compound & symmetry & system & experiment & method & electron affinity [eV] \\
\hline
rock-salt ZnO & Fm-3m & (110) surface, 9.1 Å film & ZnO (P63mc): electron affinity = 4.3 eV (quoted as conduction band energy) & PBE+D3(BJ) & 5.10 \\